rev-vdW-DF2 gives the saddle point for B migration into the Al-terminated (110) surface of Al<sub>3</sub>Ti (1.4 boron atoms nm⁻², on the path linking the energetically preferred surface and subsurface (to 2.15 Å depth) positions) (remark: the highest saddle may be that of a move along the surface) a height of B above the clean surface's top atoms of 0.36 Å, a distance from B to the nearest Ti of 2.08 Å, a distance from B to the nearest Al of 2.08 Å and a Bader charge of B of -1.95 e.
G0W0 from r2SCAN + r2SCAN relaxation energies predicts that a vanadium-on-scandium substitution in cubic scandium oxide (space group Ia-3, #206) (at the 24d position, 6 × O at ⟨d⟩ = 2.12 Å) (remark: less sure for a partly filled d or f shell; the host's gap may be too narrow; not converged with the cell's size; not checked against measurements) has a transition level above valence band (+2/+1) of 2.12 eV.